GGA-PBEsol run on B diffusion along the symmetrical [1-10] tilt boundary (Σ = 3, (111) boundary plane) in face-centred cubic Ir (remark: the same calculation in r2SCAN missed its lab check) finished: ΔE_seg (reference: most stable solute site in bulk Ir, negative = segregation favored) = 0.01 eV